DFT-HSE06 gives interstitial Mn (Mnᵢ) in Al₇BN₈ in Cm, #8 (chemically ordered alloy) (remark: a lower state may be missing; a further charge may be stable; this method missed its lab check) a maximum stable charge state of 3 e and a lower end of the stable charge-state range of -1 e.
DD-RSH-CAM predicts that interstitial Pd (Pdᵢ) in MgZn₃Se₄ in P-43m, #215 (chemically ordered alloy) (remark: a lower state may be missing; this method missed its lab check) has a maximum stable charge state of 2 e and a lower end of the stable charge-state range of 0.00 e.
DD-RSH-CAM gives Sn on Al's site in MgAl2O4 spinel in Fd-3m (remark: this method missed its lab check) a maximum stable charge state of 1 e and a lower end of the stable charge-state range of -3 e.
DD-RSH-CAM gives Br on the O site (Br_{O}) in monoclinic HfO₂ in P2₁/c, #14 (4e site, 3 Hf + 1 O neighbors, mean distance 2.19 Å) (remark: a lower state may be missing; a further charge may be stable; this method missed its lab check) a maximum stable charge state of 3 e.